DFT results

Task: estimate the r2SCAN+rVV10 result for tetragonal ZnAl2GeAs4 (I-42m, tetragonal).
Answer: modulus of rigidity 44 GPa and Young's modulus 110 GPa

Task: estimate the r2SCAN+rVV10 result for LiP3 (Cmcm).
Answer: modulus of rigidity 14 GPa and Young's modulus 37 GPa

Q: What does DFT (r2SCAN) give for monoclinic Ga2S3 (Cc)?
A: The modulus of rigidity is 27 GPa and the Young's modulus is 66 GPa.

Q: What does DFT (r2SCAN) give for tetragonal CaYSbTe (P4/mmm, tetragonal)?
A: The modulus of rigidity is 34 GPa and the Young's modulus is 84 GPa.

Q: What does r2SCAN+rVV10 give for rhombohedral La6GeTe7 (R3, rhombohedral)?
A: The modulus of rigidity is 31 GPa and the Young's modulus is 79 GPa.

Q: What does r2SCAN+rVV10 give for tetragonal SrAg2Si2 (I4/mmm, tetragonal)?
A: The modulus of rigidity is 49 GPa and the Young's modulus is 122 GPa.

Task: estimate the r2SCAN+rVV10 result for ZnGa2SnN4 (Pc).
Answer: modulus of rigidity 90 GPa and Young's modulus 230 GPa

Q: What does DFT (r2SCAN) give for tetragonal ScTiN2 (P4/nmm, tetragonal)?
A: The modulus of rigidity is 189 GPa and the Young's modulus is 451 GPa.

Task: estimate the DFT (r2SCAN) result for hexagonal CoNiSn (P63/mmc, hexagonal).
Answer: modulus of rigidity 57 GPa and Young's modulus 152 GPa

Task: estimate the DFT-PBEsol result for Sc2AlSi2 (P4/mbm).
Answer: modulus of rigidity 80 GPa and Young's modulus 192 GPa

Q: What does DFT (r2SCAN) give for rhombohedral KHf2V3O12 (R-3c, rhombohedral)?
A: The modulus of rigidity is 38 GPa and the Young's modulus is 101 GPa.

Q: What does DFT (r2SCAN) give for trigonal Ag2Hg2PdF18 (P-3, trigonal)?
A: The modulus of rigidity is 5 GPa and the Young's modulus is 13 GPa.